Calculated properties

We ran HSE06 on N_O-F complex near the a-Al2O3/a-InGaZnO4 interface (0.2 Å deep in a-InGaZnO4, measured from interface 1) (remark: one site in one model; a metastable level; the glass itself may hold the carrier; this method missed its lab check) and found that its 0/-1 trap level above the valence band edge of amorphous InGaZnO4 is 2.61 eV and its -1/-2 trap level above the valence band edge of amorphous InGaZnO4 is 2.41 eV.

When V_O + H near the interface of a-SiO2 on a-InGaZnO4 (model 2) (1.7 Å deep in a-SiO2, measured from interface 1) is calculated with r²SCAN (remark: one site in one model; one charge is only metastable; the passivant doesn't stay bonded at the defect; includes a wider rearrangement of the stack; an unsure charge correction; the same calculation in HSE06 missed its lab check), the +3/+2 trap level above the valence band edge of amorphous InGaZnO4 is 2.13 eV.